Simulation summary

According to r2SCAN+rVV10, Na (100) grown on PdHg (111), coincidence cell 4 has an interfacial work of separation of 1.62 J m-2, a minimum atom–atom distance between film and substrate of 2.82 angstrom and an interfacial contact potential of -1.88 eV. According to r2SCAN+rVV10, LiNbO2 (0001) grown on Zr3GeO8 (101) has an interfacial work of separation of 1.90 J m-2, a minimum atom–atom distance between film and substrate of 1.88 angstrom and an interface dipole of -1.94 eV. At the r2SCAN+rVV10 level, Pm-3m HfIr3(100) on Fm-3m TiN(100) shows an interfacial work of separation of 3.23 J m-2, a minimum atom–atom distance between film and substrate of 2.14 angstrom and an interfacial contact potential of 2.34 eV. According to r2SCAN+rVV10, AlP (110) grown on RbNdS2 (10-11) has an interfacial work of separation of 0.530 J m-2, a minimum atom–atom distance between film and substrate of 2.32 angstrom and an interface dipole of 2.21 eV. According to r2SCAN+rVV10, SrCN2 (01-12) grown on Mg2Ge (111) has an interfacial work of separation of 0.901 J m-2, a minimum atom–atom distance between film and substrate of 2.12 angstrom and an interface dipole of -1.29 eV. According to r2SCAN+rVV10, NiBr2 (0001) grown on Ge (111) has an interfacial work of separation of 0.400 J m-2, a minimum atom–atom distance between film and substrate of 3.59 angstrom and an interface dipole of -0.228 eV. At the r2SCAN+rVV10 level, YSi (010) grown on TeO2 (101), coincidence cell 2 (remark: this method failed a lab check: work of separation) shows an interfacial work of separation of 3.23 J m-2. According to r2SCAN+rVV10, LaYO3 (110) grown on BaCu2O2 (100) has an interfacial work of separation of 1.24 J m-2, a minimum atom–atom distance between film and substrate of 1.99 angstrom and an interface dipole of -0.499 eV. At the r2SCAN+rVV10 level, CsPbCl3 (110) grown on InP (110) shows an interfacial work of separation of 0.455 J m-2, a minimum atom–atom distance between film and substrate of 2.54 angstrom and an interface dipole of -0.602 eV. According to r2SCAN+rVV10, F-43m InP(110) on Pnma P2O5(100) has an interfacial work of separation of 0.187 J m-2, a minimum atom–atom distance between film and substrate of 2.46 angstrom and an interface dipole of 0.154 eV. At the r2SCAN+rVV10 level, F-43m CuBr(110) on P63/mmc MoS2(0001) shows an interfacial work of separation of 0.117 J m-2, a minimum atom–atom distance between film and substrate of 2.16 angstrom and an interface dipole of 0.338 eV. According to r2SCAN+rVV10, Pnma Co2Si(001) on C2/c Ta2O5(100) (remark: this method failed a lab check: work of separation) has an interfacial work of separation of 1.33 J m-2.